Computed values

| crystal | symmetry | method | calculated minimum direct band gap [eV] | bandgap calculated with spin–orbit coupling (SOC) [eV] |
|---|---|---|---|---|
| strontium indium sulfide (SrIn2S4) | Fddd | hybrid DFT (HSE06) | 3.25 | 3.21 |